* BiLa<sub>3</sub>O<sub>6</sub> (C2/m): DFT-r2SCAN formation enthalpy -3.08 eV/atom
* Ag<sub>3</sub>SbO<sub>4</sub> (P4<sub>1</sub>22): HSEsol formation enthalpy -0.67 eV/atom
* Bi2Ti4O11 (C2/c): DFT-r2SCAN formation enthalpy -2.75 eV/atom
* Ti<sub>6</sub>FeN<sub>4</sub> (Cmcm): r²SCAN+rVV10 formation enthalpy -1.55 eV/atom